Ir2MgGa (space group Fm-3m, No. 225); r2SCAN; density of states within about 0.2 eV of the Fermi level: 0.246 states/eV per atom; mean Fermi velocity: 10.29 10⁵ m/s; Drude plasma energy (mean over directions): 7.036 eV; resistivity times mean free path, ρλ (mean over directions): 10.77 10⁻¹⁶ Ω m²